Task: estimate the r2SCAN+rVV10 result for atomic F adsorbed on hydroxylated wurtzite ZnO(0001), with 5.6 bridging OH per nm² (surface concentration 0.92E14 cm-2) (remark: a self-trapped state could be lower; the gap nearly closes, so it's sensitive to the cell and method; the slab has an unscreened polarization field).
Answer: shortest bond from adsorbate F to surface Zn 2.14 Å